First-principles data

Crystal; Case; Functional; Result
the second transition state in the aqueous oxidation of the Si-H bond of Si(SiH3)2(OH)-H (a cluster model of silicon) by H2O2 with F⁻; "3 further explicit waters, etchant at 1 mol/L, its parts already together, multistep oxidation; at this point: H-O forms, Si-H breaks, O-O breaks and H transfer"; ωB97M-V/SMD//B3LYP-D4; "bond order (Wiberg) of the Si–H linkage to the departing fragment 0.57; IAO-derived charge of the silicon center 0.88 e; partial charge on the leaving hydrogen from intrinsic atomic orbital analysis -0.19 e"
third transition state in the aqueous oxidation of the Si-H bond of SiH2(NH2)-H (a cluster model of hydrogen-rich nitride or polysilazane) by HO2⁻; "3 further explicit waters, etchant at 1 mol/L, multistep oxidation; at this point: Si-O forms"; ωB97M-V/SMD//B3LYP-D4; "bond order (Wiberg) of the Si–H linkage to the departing fragment 0.84; IAO-derived charge of the silicon center 0.97 e; partial charge on the leaving hydrogen from intrinsic atomic orbital analysis -0.26 e; Wiberg bond index (WBI) for the incipient Si–O bond 0.15"